[r²SCAN+rVV10 on rescaled rev-vdW-DF2 geometries] O in place of one Al atom 2.1 Å below the Al/Ni-terminated NiAl(110) surface, O relaxes off the site (remark: the same calculation in rev-vdW-DF2 missed its lab check on pure metals; metastable, as the impurity lies over 1 eV lower away from the site): substitution energy of O for Al (O referenced to gas-phase H₂O minus H₂, Al to solid Al) = 3.68 eV, energy change on moving the impurity to this site from an equivalent site 4.2 Å below the surface = -0.08 eV
[optB86b-vdW on r²SCAN geometries] Al3Sc [Pm-3m], Ru migration by the vacancy mechanism, on Al's site, paired with a vacancy of Al (remark: not checked against measurements): impurity–vacancy binding energy (positive if attractive) = -0.05 eV